With HSE06, we obtain for Ir on Ge's site in α-quartz GeO2 (P3121) (remark: this charge state isn't settled) a nearest-neighbor Ir-O distance (charge state +2) of 1.67 Å, an Ir displacement from the ideal lattice site, charge state +2 of 0.30 Å, a nearest-neighbor Ir-O distance (charge state +1) of 1.77 Å, an Ir displacement from the ideal lattice site, charge state +1 of 0.30 Å, a nearest-neighbor Ir-O distance (charge state 0) of 1.85 Å and an Ir displacement from the ideal lattice site, charge state 0 of 0.22 Å.